{"formula": "SiH2(NHtBu)2 adsorbed on bare Mo(110)", "case": "adsorbed as the whole molecule, 0.65 per square nanometre", "xc": "rev-vdW-DF2", "remark": "at best metastable, as a reacted form is lower in r2SCAN+rVV10", "shortest bond from adsorbate Si to surface Mo [Å]": 2.50}